trigonal Co2CCl2 [P-3m1, trigonal] by rVV10 → theoretical VBM–CBM gap 0.00 eV